First-principles data

fluorinated MgO(111), with 13.1 bridging F per nm², Cl atom (bonded to Al; one of 3 alike) of intact adsorbed AlCl3, coverage 1.09 per nm² by r²SCAN ΔSCF on r²SCAN+rVV10 geometries (remark: its lab check passed, but had no case like this) -> Cl 2p3/2 XPS binding energy referred to the vacuum level of the surface before adsorption and calibrated to a single measured peak 204.40 eV
hydroxylated α-cristobalite SiO2(101) (single silanols, 4.9 OH/nm²), Cl atom (in Cl3HHfLaO2; bonded to Hf and La) of the adsorbed product of the step La-O-H* + HfCl4 → La-O-HfCl3* + HCl (earlier: LaCp3 binds at O-H and loses Cp as CpH, then H2O replaces the grafted group's Cp with OH, releasing CpH (twice)), coverage 0.61 per nm² by PBEsol ΔSCF on r²SCAN+rVV10 geometries (remark: its lab check passed, but had no case like this; the product may have lower forms) -> Cl 2p3/2 XPS binding energy referred to the vacuum level of the surface before adsorption and calibrated to a single measured peak 204.84 eV
clean Ru(0001), Cl atom (bonded to Si) of intact adsorbed SiCl2, coverage 0.99 per nm² by RPBE ΔSCF on r²SCAN+rVV10 geometries (remark: its lab check passed, but had no case like this; at best metastable, as a reacted form is lower) -> BE(Cl 2p3/2) relative to the Fermi edge with single-line experimental calibration 198.77 eV
O(2×1)/Mo(110) with threefold-hollow adsorption at θ_O = 0.5, Cl atom (in Cl4Mo; bonded to Mo, and to 3 Mo of the surface) of reacted MoCl5 (split into Cl4Mo (on Mo and O) and Cl (on Mo)), coverage 0.89 per nm² by r²SCAN ΔSCF on r²SCAN+rVV10 geometries (remark: its lab check passed, but had no case like this; other products may be lower) -> BE(Cl 2p3/2) relative to the Fermi edge with single-line experimental calibration 199.04 eV
bare RuAl (110) substrate, Cl atom (in Cl3OW; bonded to W, and to Al and 2 Ru of the surface) of reacted WOCl4 (split into Cl3OW (on Al and Ru) and Cl (on Al and Ru)), coverage 1.00 per nm² by PBEsol ΔSCF on r²SCAN+rVV10 geometries (remark: its lab check passed, but had no case like this; other products may be lower) -> BE(Cl 2p3/2) relative to the Fermi edge with single-line experimental calibration 199.04 eV
(2×2)-O_fcc/Ir(111) at θ_O = 0.25, Cl atom (bonded to Ir of the surface) of reacted Si2Cl6 (split into Cl2Si (on Ir and O), Cl3OSi (with O from the slab, on Ir) and Cl (on Ir)), coverage 0.98 per nm² by RPBE ΔSCF on r²SCAN+rVV10 geometries (remark: its lab check passed, but had no case like this; other products may be lower) -> BE(Cl 2p3/2) relative to the Fermi edge with single-line experimental calibration 197.08 eV
clean α-Al2O3(0001) surface, Cl atom (bonded to Al of the surface) of reacted NbCl5 (split into Cl4Nb (on Al and O) and Cl (on Al)), coverage 0.73 per nm² by r²SCAN ΔSCF on r²SCAN+rVV10 geometries (remark: its lab check passed, but had no case like this; other products may be lower) -> Cl 2p3/2 XPS binding energy referred to the vacuum level of the surface before adsorption and calibrated to a single measured peak 202.97 eV
clean monoclinic HfO2(-111) slab, Cl atom (in Cl3Hf; bonded to Hf) of the adsorbed product of the step HfCl4 → HfCl3* + Cl*, coverage 0.76 per nm² by r²SCAN ΔSCF on r²SCAN+rVV10 geometries (remark: its lab check passed, but had no case like this; the product may have lower forms) -> Cl 2p3/2 XPS binding energy referred to the vacuum level of the surface before adsorption and calibrated to a single measured peak 204.36 eV
β-Si3N4 (10-10) facet functionalized with NH2 at 4.5/nm² and NH at 4.5/nm², Cl atom (in Cl3Hf; bonded to Hf; accepting an H bond from N; one of 2 alike) of the adsorbed product of the step N-H* + HfCl4 → N-HfCl3* + HCl, coverage 0.76 per nm² by HSE06 ΔSCF on r²SCAN+rVV10 geometries (remark: its lab check passed, but had no case like this; the product may have lower forms) -> Cl 2p3/2 XPS binding energy referred to the vacuum level of the surface before adsorption and calibrated to a single measured peak 202.99 eV
bare TiN (100) substrate, Cl atom (bonded to Si, and to Ti of the surface; Cl-Si 2.39 Å, Cl-surface Ti 2.50 Å; one of 2 alike) of intact adsorbed Si(nPr)Cl3, coverage 0.86 per nm² by RPBE ΔSCF on r²SCAN+rVV10 geometries (remark: its lab check passed, but had no case like this; at best metastable, as a reacted form is lower; a bond of the surface opens) -> BE(Cl 2p3/2) relative to the Fermi edge with single-line experimental calibration 199.36 eV
clean amorphous InGaZnO4 surface, Cl atom (bonded to Ga of the surface) of reacted BCl3 (split into BCl2 (on O and Zn) and Cl (on Ga)), coverage 0.86 per nm² by PBEsol ΔSCF on r²SCAN+rVV10 geometries (remark: its lab check passed, but had no case like this; one small patch, and a learned potential made the glass; other products may be lower) -> Cl 2p3/2 XPS binding energy referred to the vacuum level of the surface before adsorption and calibrated to a single measured peak 204.68 eV
H-terminated Si(100)-(2×1) (one H per dimer atom), Cl atom (in C3H7Cl2Si; bonded to Si; one of 2 alike) of the adsorbed product of the step Si-H* + Si(nPr)Cl3 → Si-Si(nPr)Cl2* + HCl, coverage 0.85 per nm² by r²SCAN ΔSCF on r²SCAN+rVV10 geometries (remark: its lab check passed, but had no case like this; the product may have lower forms) -> Cl 2p3/2 XPS binding energy referred to the vacuum level of the surface before adsorption and calibrated to a single measured peak 204.23 eV
pristine NiSi(010) in the Pnma setting with b as the smallest lattice parameter, Cl atom (in Cl2Ge; bonded to Ge) of reacted GeCl4 (split into Cl3Ge (on Ni and Si) and Cl (on Si)), coverage 0.89 per nm² by RPBE ΔSCF on r²SCAN+rVV10 geometries (remark: its lab check passed, but had no case like this; the thin slab distorts; the surface is metastable, as it has a lower form; other products may be lower; a charge-transfer final state, so the main line may lie higher) -> BE(Cl 2p3/2) relative to the Fermi edge with single-line experimental calibration 198.76 eV
bare Rh(111), Cl atom (in CH3AlCl; bonded to Al, and to Rh of the surface) of reacted AlMe2Cl (split into CH3AlCl (on Rh) and CH3 (on Rh)), coverage 1.01 per nm² by r²SCAN ΔSCF on r²SCAN+rVV10 geometries (remark: its lab check passed, but had no case like this; other products may be lower) -> BE(Cl 2p3/2) relative to the Fermi edge with single-line experimental calibration 198.52 eV